First-principles data

Crystal  Symmetry  Case  Functional  Result
CsSbB6O12  R3  -  r²SCAN+rVV10  calculated density 3.14 g/cm3; decomposition energy (negative if stable) 34 meV atom⁻¹; E_coh per atom 6.17 eV/atom
Ti2Nb3  I4/mmm  -  r2SCAN meta-GGA  calculated density 7.10 g/cm3; total density of states (TDOS) at E_F 1.92 per eV per atom
IrTe6Cl3  R-3c  -  r²SCAN+D4  calculated density 6.00 g/cm3; decomposition energy (negative if stable) -19 meV atom⁻¹
Cu3Tl3In2Ga8  P4/mmm  ISPIN = 1  r2SCAN meta-GGA  calculated density 8.03 g/cm3; E_coh per atom 2.87 eV/atom; total density of states (TDOS) at E_F 0.371 per eV per atom